{"formula": "trigonal Ru2IrCo intermetallic", "sg": "P3m1", "xc": "PBE", "D(E) averaged from about 0.4 eV below to about 0.4 eV above EF [states/eV per atom]": 1.028, "DOS spin polarization near EF [%]": -7.20, "largest single-site spin moment (m_max) [μ_B]": 1.787}
{"formula": "trigonal TaW3S5Se3", "sg": "P3m1", "case": "at the lattice parameters of W3VS5Se3", "xc": "optB88-vdW", "D(E) averaged from about 0.4 eV below to about 0.4 eV above EF [states/eV per atom]": 0.227}
{"formula": "trigonal Na6Te5O", "sg": "P31m", "xc": "PBEsol", "remark": "doubtful", "D(E) averaged from about 0.4 eV below to about 0.4 eV above EF [states/eV per atom]": 0.328}
{"formula": "trigonal WTaSe2Te2", "sg": "P3m1", "xc": "LDA", "remark": "doubtful", "D(E) averaged from about 0.4 eV below to about 0.4 eV above EF [states/eV per atom]": 0.471}
{"formula": "monoclinic IrPdNi6Si8 (iridium palladium nickel silicide)", "sg": "Pm", "xc": "PBE", "D(E) averaged from about 0.4 eV below to about 0.4 eV above EF [states/eV per atom]": 0.276}
{"formula": "orthorhombic AgCu2Al intermetallic", "sg": "Imm2", "case": "uniaxial [001] strain of -2.4%", "xc": "PBE", "D(E) averaged from about 0.4 eV below to about 0.4 eV above EF [states/eV per atom]": 0.287}
{"formula": "monoclinic Pb3ZrNb2O9 (lead zirconium niobium oxide)", "sg": "Cm", "xc": "PBEsol", "D(E) averaged from about 0.4 eV below to about 0.4 eV above EF [states/eV per atom]": 0.304}
{"formula": "trigonal ScTaInC (scandium tantalum indium carbide)", "sg": "P3m1", "case": "P3m1 ordering, 17% unlike pairs", "xc": "RPBE", "D(E) averaged from about 0.4 eV below to about 0.4 eV above EF [states/eV per atom]": 0.363}
{"formula": "trigonal PtSb2 (platinum antimonide)", "sg": "P-3m1", "xc": "WC", "D(E) averaged from about 0.4 eV below to about 0.4 eV above EF [states/eV per atom]": 0.509}
{"formula": "orthorhombic NbTi3O8 (niobium titanium oxide)", "sg": "Pmm2", "case": "biaxially strained by -2.4% in the (010) plane", "xc": "r2SCAN", "remark": "doubtful", "D(E) averaged from about 0.4 eV below to about 0.4 eV above EF [states/eV per atom]": 0.319}
{"formula": "MgNi2P", "sg": "Pnma", "case": "+0.5% uniaxial strain along [001]", "xc": "r2SCAN", "D(E) averaged from about 0.4 eV below to about 0.4 eV above EF [states/eV per atom]": 0.361}
{"formula": "orthorhombic WRuIr2O8 (tungsten ruthenium iridium oxide)", "sg": "Cmmm", "case": "biaxially strained by -0.5% in the (010) plane", "xc": "PBE", "D(E) averaged from about 0.4 eV below to about 0.4 eV above EF [states/eV per atom]": 0.385, "elastic strain energy [meV per atom]": 1.243, "average in-plane stress (σxx + σyy)/2 (tensile > 0) [GPa]": -3.260}